## glassy InGaZnO$_4$, Ga atom (bonded to 4 O; 2.92 Å from the defect) at an O vacancy holding one H (charge +1; as H on metal; the missing O was bonded to 1 In, 1 Ga and 1 Zn; nearest metals Zn at 1.9 Å, Ga at 2.0 Å, In at 2.2 Å, Ga at 2.6 Å and Ga at 2.9 Å)
HSE06 on r²SCAN geometries results
remark: such values missed their lab check; a learned potential made the glass
gallium-71 quadrupolar coupling C_Q: -11.1 MHz